- BiSbTe2 [P3m1], 121Sb Mössbauer spectrum: r2SCAN+rVV10 ⟨δ⟩ relative to InSb -5.18 mm/s
- RbSb₃Se₅ [P2₁/c, monoclinic], 121Sb Mössbauer spectrum: r2SCAN+rVV10 ⟨δ⟩ relative to InSb -4.70 mm/s
- Sr2Ni4InSb3 [P-4m2], 121Sb Mössbauer spectrum: DFT-r2SCAN ⟨δ⟩ relative to InSb 1.71 mm/s
- FeAlSb₆ [C2/m, monoclinic], 121Sb Mössbauer spectrum: r2SCAN+rVV10 ⟨δ⟩ relative to InSb -0.99 mm/s
- MnSb₂O₆ [P321, trigonal], 121Sb Mössbauer spectrum: DFT-r2SCAN ⟨δ⟩ relative to InSb 7.94 mm/s
- TlSb₂Cl₇ [P1̄, triclinic], 121Sb Mössbauer spectrum: r2SCAN+rVV10 ⟨δ⟩ relative to InSb -7.92 mm/s
- La4GeSb2Se [P2/m], 121Sb Mössbauer spectrum: r2SCAN+rVV10 ⟨δ⟩ relative to InSb 1.01 mm/s
- YVSb₃ [Pbcm, orthorhombic], 121Sb Mössbauer spectrum: DFT-r2SCAN ⟨δ⟩ relative to InSb -0.16 mm/s